cubic AsGa, vanadium dopant on a Ga site, charge -1, spin 3/2, about C3v symmetry, nucleus: Ga with 4 As at 2.42 to 2.46 Å, 4.15 Å from the atom with the most spin, mean of 3 alike
functional: HSE06
remark: the isotropic part lacks core polarization
isotropic hf interaction constant a of ⁶⁹Ga: 66.2 MHz
axial hyperfine coupling constant b of ⁶⁹Ga (with A∥ = a + 2b): 1.37 MHz

NF3 adsorbate on Si(111) with a complete Si–CH3 termination layer, adsorbed without dissociation, 0.87/nm²
functional: ωB97M-V//r²SCAN+rVV10
remark: not checked against measurements
energy of adsorption, negative when adsorption is favorable: -0.14 eV

bare β-Si3N4(0001), N atom (bonded to 2 C and Hf, and to Si of the surface; one of 3 alike) of intact adsorbed Hf(NEtMe)4, coverage 0.67 per nm²
functional: r²SCAN+rVV10
remark: the surface is metastable, as it has a lower form; partly dissociated, with a bond stretched by over 18%
minimum N–C bond length: 1.49 angstrom
length of the longest nitrogen–carbon bond: 1.50 angstrom
N–Hf bond length: 2.50 angstrom
bond length between adsorbate N and surface Si: 1.82 angstrom
height above the topmost non-hydrogen atom of the adsorbate-free surface: 1.4 angstrom

hydroxylated m-ZrO2(-111) slab with 4.5 bridge-bonded OH per nm² of surface, C atom (bonded to 2 H, C and Al, and to Zr of the surface) of intact adsorbed AlEt3, surface coverage 0.75 nm⁻²
functional: r²SCAN ΔSCF on r²SCAN+rVV10 geometries
remark: its lab check passed, but had no case like this; a bond of the surface opens
C 1s core-level binding energy (CLBE, from the surface's pre-adsorption vacuum level, aligned to one measured peak): 288.14 eV

AlCo in Pm-3m, hydrostatic tensile loading
functional: r2SCAN
remark: run without spin, though a magnetic state lies lower at the highest stress
d_min(Co–Al) at peak stress (neighbor pairs of the unstrained lattice): 2.83 angstrom
max. Co-Al interatomic distance at max. stress (zero-strain neighbor list): 2.83 angstrom
d_min(Co–Co) at peak stress (neighbor pairs of the unstrained lattice): 3.27 angstrom
length of the longest original Co–Co bond at the stress maximum: 3.27 angstrom
d_min(Al–Al) at peak stress (neighbor pairs of the unstrained lattice): 3.27 angstrom
length of the longest original Al–Al bond at the stress maximum: 3.27 angstrom

CdBr2 as a crystalline solid, layered P63mc structure, 2 f.u. per primitive cell
functional: rev-vdW-DF2
remark: this method missed its lab check on differences between like compounds; melting and decomposition are ignored; this functional's sublimation energies depend on the pseudopotentials
log₁₀(P_sat/Pa) at 25 °C: -12.4
log₁₀(P_sat/Pa) at 350 °C: 1.1
log₁₀(P_sat/Pa) at 400 °C: 2.0
log₁₀(P_sat/Pa) at 450 °C: 2.8
sublimation point at 1 Torr: 679 K

the aqueous cleavage of the Si-H bond of Si(SiH3)2(OH)-H (a cluster model of silicon) by acid hydrolysis with H3O⁺, 3 further explicit waters, etchant at 1 mol/L, direct path with no adduct
functional: ωB97M-V/C-PCM//B3LYP-D4
remark: this method missed its lab check; the change with temperature is unreliable; probably too high, as the hydronium must stay beside the bond
log10 of the pseudo-first-order Eyring rate constant per bond in s⁻¹ at 80 °C and 1 mol/L etchant: -6.2
log10 of the pseudo-first-order Eyring rate constant per bond in s⁻¹ at 160 °C and 1 mol/L etchant: -4.3

Al3Ru2 in I4/mmm, vacancy-mediated Si diffusion, at an Al lattice site with a paired Al vacancy, rich limits bounded by the pure elements or by spontaneously forming vacancies, no competing compounds included
functional: PBEsol on r²SCAN geometries
remark: the same calculation in r2SCAN missed its lab check; diffusion in real samples may be far faster
Q with thermal equilibrium vacancies (Ru-rich limit): 3.17 eV
Q with thermal equilibrium vacancies (Al-rich limit): 4.29 eV

porous OSG (SiCOH) with CH3/Si = 2/3 (Si27C18O45H54 cell), reaction Si-CH3 + CH3OH → Si-OCH3 + CH4 of one molecule with one Si-CH3 bond, a single typical 1.84 Å bond between the attacked Si (bound to 3 O, 1 C) and the leaving C (bound to 3 H, 1 Si, angles to the bond 109°, 111°, 112°)
functional: transition-state theory on r²SCAN+rVV10
remark: not checked against measurements; the glass is a bond-switching model; no tunnelling or back reaction
log10 prefactor (s⁻¹, incl. ZPE term, 25 °C): 12.9
log10 of the rate constant in s⁻¹ from the pre-reaction complex at 400 °C: -4.4
log10(r/s⁻¹) for the per-bond rate r at 400 °C and an equilibrium gas pressure of 1 bar: -7.9
log10 prefactor (s⁻¹, incl. ZPE term, 400 °C): 11.8
log10 of the rate constant in s⁻¹ from the pre-reaction complex at 900 °C: 2.2
log10(r/s⁻¹) for the per-bond rate r at 900 °C and an equilibrium gas pressure of 1 bar: -2.5

AlAs in F-43m, V_Al at the As core of the 30° Shockley partial dislocation, Burgers vector 1/6⟨112⟩, line along ⟨110⟩, glide plane (111), core structure: glide set, with its core atoms paired along the line, one defect per 16.1 Å of line
functional: HSE06 on r²SCAN geometries
remark: the same calculation in r2SCAN missed its lab check in Si; includes the potential of a charged line, which depends on the cell
segregation energy to the dislocation for charge state -2, sign chosen so that positive means attraction: 1.30 eV
segregation energy to the dislocation for charge state +1, sign chosen so that positive means attraction: 1.48 eV
segregation energy to the dislocation for charge state -1, sign chosen so that positive means attraction: 1.22 eV
segregation energy to the dislocation for charge state -3, sign chosen so that positive means attraction: 1.23 eV

gaseous GeCl2(thf), name: dichloro(tetrahydrofuran)germanium
functional: binary-encounter-Bethe (BEB) theory on G0W0 levels//ωB97X-D3(BJ)
remark: not checked against measurements
electron energy at the ionization cross section maximum: 70 eV

TaAs in I41md, free-standing 0.59 nm thick (001) film, 4 atomic layers, unlike faces with the top one Ta-terminated, with 8.4 H atoms/nm² adsorbed in an ordered layer on the top face, 300 K, current along the more conductive in-plane <100> axis
functional: RPBE on rescaled r²SCAN geometries
remark: not checked against measurements; functionals differ widely on its moments
ballistic conductance per unit width at E − E_F = -0.2 eV: 4.22 G₀/nm
ballistic conductance per unit width at E − E_F = -0.1 eV: 4.24 G₀/nm
ballistic conductance per unit width at E − E_F = +0.1 eV: 4.07 G₀/nm
ballistic conductance per unit width at E − E_F = +0.2 eV: 3.26 G₀/nm

reaction MoCp2Cl2* → MoCpCl2* + (Cp)* on Mo(110) precovered with 1.7 (Cp) per nm², surface cell area 1.75 nm²
functional: RPBE//rev-vdW-DF2
remark: an adsorbed state may be short-lived; the path may rise further; only an estimate, as no saddle converged
E_a from the adsorbed reactant: 0.70 eV

aniline adsorbed on fluorinated α-Al2O3(0001), with 5.1 terminal F and 5.1 bridging F per nm², coverage 0.73 per nm², intact
functional: RPBE-D3//r²SCAN+rVV10
remark: not checked against measurements
energy of adsorption, negative when adsorption is favorable: -1.27 eV

Zn/Zr co-substituted wurtzite Al0.75Sc0.25N with cation-site fractions of 4.17% Zn and 4.17% Zr, no applied stress, one quasirandom Al32Sc12Zr2Zn2N48 supercell, single-domain homogeneous reversal by way of the h-BN-type structure
functional: r2SCAN
remark: not checked against measurements
polarisation switching barrier: 110.3 meV per formula unit
ΔE between final and initial polarization states, E_final − E_initial, with dopants kept on their original sites: 10.8 meV per formula unit
P_sp (half the switching charge along c): 113.4 μC/cm²

reaction SiH3CH3* → SiH2CH3* + H* on Ni-terminated δ-Ni2Si(100) (axes b < a < c) precovered with 7.6 CH3 per nm², surface cell area 1.05 nm²
functional: harmonic transition-state theory on RPBE//rev-vdW-DF2
remark: the surface itself rearranges; the layer rearranges into a higher form than its reference, and a lower one may exist; the search may have missed a lower arrangement of the layer; getting through the layer probably has a higher barrier
log10 of the reverse rate coefficient in s⁻¹ per surface site at 300 °C, for unit coverages of the reacting species: 9.1

the aqueous cleavage of the Ta-O bond of TaO(OH)2-OTaO(OH)2 (a cluster model of Ta2O5) by HF2⁻, no further explicit waters, etchant at 1 mol/L, a path on which the metal first binds the new group
functional: ωB97M-V/SMD//B3LYP-D4
remark: this method missed its lab check; includes the metal's uptake of water; the metal may hold too few waters; with so few waters the separated reactants lie too high, so the etchant seems too reactive; forms with a further bridge, which can be much lower, were left out
electronic energy of the pre-reaction complex with respect to the separated reactants: -45.9 kJ/mol
E_elec rel. to isolated reactants (TS1, Ta-F formation/H transfer): -40.0 kJ/mol
first-intermediate electronic energy (after the metal binds a new group other than water, before bond cleavage) referenced to the reactants at infinite separation: -104.3 kJ/mol
ΔE(TS2) relative to separated reactants, Ta-F bond formation with H transfer: -99.3 kJ/mol
electronic energy ΔE of intermediate 2 measured from the isolated reactants, with the bond retained and a new non-aqua ligand on the metal: -175.0 kJ/mol
ΔE_elec of the product complex vs. separated reactants: -123.4 kJ/mol

HfO4Si in I4_1/amd, La(Hf), charge 0, spin 1/2, about C1 symmetry, nucleus: La with 8 O at 2.30 to 2.48 Å, part of the defect, 4.85 Å from the atom with the most spin
functional: PBEsol on HSE06 geometries
remark: the defect's images may have set the spin's place
Voronoi spin population of the atom: 0.007 electrons

reaction Al(EtCp)Cl2* → AlCl2* + (EtCp)* on Al/Ru-terminated RuAl(110)
functional: harmonic transition-state theory on r²SCAN+rVV10//rev-vdW-DF2
remark: the same calculation in rev-vdW-DF2 missed its lab check on barriers; an adsorbate's ring lies on the surface, and has nearly left its metal; the slab's lower magnetic state isn't used
log10 of the forward rate coefficient in s⁻¹ at 200 °C: 9.2
log10 of the forward rate coefficient in s⁻¹ at 300 °C: 10.0
log10 of the forward rate coefficient in s⁻¹ at 400 °C: 10.6

wurtzite AlN in P6_3mc, Ca(Al)–Li(Al), charge 0, spin 1/2, about C1 symmetry, nucleus: N with 4 Al at 1.86 to 1.90 Å, 2.84 Å from the atom with the most spin
functional: HSE06
l = 1 component of the spin population in the atom's PAW sphere: 0.017 electrons

uncovered (111) face of platinum, F atom (bonded to Pt of the surface; one of 2 alike) of reacted NF3 (split into FN (on Pt) and 2 × F (on Pt)), surface coverage 0.94 nm⁻²
functional: PBEsol ΔSCF on r²SCAN+rVV10 geometries
remark: its lab check passed, but had no case like this; other products may be lower
F 1s BE (vs. E_F, one-point calibration to experiment): 681.51 eV

polar orthorhombic (Pca21) Hf0.5Zr0.5O2 with Ti on 12.5% of the cation sites, clamped to the polar phase's (111) plane at +2% biaxial strain, in its own lowest orientation, one quasi-random Hf14Zr14Ti4O64 cell
functional: HSE06 on r²SCAN+rVV10 geometries
remark: not checked against measurements
E_HOMO − E_HOMO(polar Pca2_1 film), anion-aligned: 0.00 eV
lowest unoccupied level relative to that of the polar Pca21 film, aligned at the anions: 0.00 eV

cubic O3Y2 in Ia-3, Si(Y)–Si(Y), charge +1, spin 1/2, on the Y site with 6 O at a mean 2.28 Å and the Y site with 6 O at a mean 2.28 Å, about C1 symmetry, nucleus: Si with 4 O at 1.65 to 1.70 Å, part of the defect, 3.63 Å from the atom with the most spin
functional: DD-PBE0 on HSE06 geometries
remark: this charge is never the stable one
Voronoi spin population of the atom: 0.001 electrons

single Al adatom on the Hf(0001) surface
functional: PBEsol
nearest-neighbour distance to Hf at the preferred adsorption site: 2.78 angstrom
height h at the preferred adsorption site, above the top atom of the clean surface: 2.06 angstrom
magnitude of the adatom's Hirshfeld magnetic moment (spin only) at the lowest-energy site: 0.00 Bohr magnetons
relative energy of the hcp site with respect to the fcc site: -0.192 eV